Simulation summary

When D019 Ti3In (P63/mmc) is calculated with r²SCAN+rVV10, the N(E) within ~0.4 eV of EF is 1.121 states/eV per atom.
We ran DD-RSH-CAM on K2TlAsCl6 (R3) and found that its calculated largest Eg near the Fermi energy is 3.748 eV and its calculated E_gap (HOMO-LUMO) is 3.748 eV.